{"formula": "tetragonal MgGeP2 (110)/orthorhombic P (010)", "xc": "r2SCAN+rVV10", "work of separation [J/m²]": 0.228, "shortest distance across [Å]": 2.23, "interface dipole [eV]": 0.156}
{"formula": "cubic BaO (100)/monoclinic ZrS3 (001)", "xc": "r2SCAN+rVV10", "work of separation [J/m²]": 0.388, "shortest distance across [Å]": 3.43, "interface dipole [eV]": -1.38}
{"formula": "trigonal MgI2 (0001)/tetragonal Bi2O2Se (101)", "xc": "r2SCAN+rVV10", "work of separation [J/m²]": 0.239, "shortest distance across [Å]": 3.47, "interface dipole [eV]": -0.104}
{"formula": "tetragonal PaAs2 (001)/tetragonal Ta2B (001)", "xc": "r2SCAN+rVV10", "work of separation [J/m²]": 4.06, "shortest distance across [Å]": 2.78, "contact potential [eV]": -0.319}